According to r2SCAN+rVV10, the reaction O-H* + VOCl3 → O-VOCl2* + HCl (first ligand exchange) on hydroxylated m-HfO₂(1̄11) with 2.3 terminal and 2.3 bridging OH groups per nm² (slab model with a 1.31 nm² lateral cell) (remark: not checked against measurements) has an adsorption energy before reaction (negative if bound) of -1.70 eV, a reaction energy (from the separated reactants to the separated products) of -1.08 eV and a reaction energy (from the separated reactants to the separated products, at the best site found) of -1.89 eV. At the rev-vdW-DF2//r2SCAN+rVV10 level, the etch step (*O)SiF(CH3)2 + H2O(g) → *OH + SiF(CH3)2(OH)(g) (H2O breaking the last Si-O back bond) on α-cristobalite SiO2(101) with 4.9 single silanols per nm² (1.63 nm² cell) (remark: not checked against measurements) shows an adsorption energy before reaction (negative if bound) of -0.63 eV, a reaction energy (from the separated reactants to the separated products) of 0.42 eV, a reaction energy (from the separated reactants to the adsorbed products, before desorption) of -0.35 eV and a desorption energy of the gaseous product of 0.77 eV.